thermal ALD of Rh on Rh(111) from Rh(EtCp)(chd), then O2, doses: 10 Pa for 2 s then 100 Pa for 10 s, with 5 s purges, chd: 1,3-cyclohexadiene
functional: a mean-field microkinetic model on optB88-vdW//rev-vdW-DF2 (worse than guessing on published processes)
remark: this model missed its lab check; the model has no sink for the precursor's carbon, so any that stays limits growth; no growth of Rh, with solid C favoured; that may be false, as this functional puts deposition too far uphill
net Rh deposition per ALD cycle at 100 °C: 0.00 atoms/nm²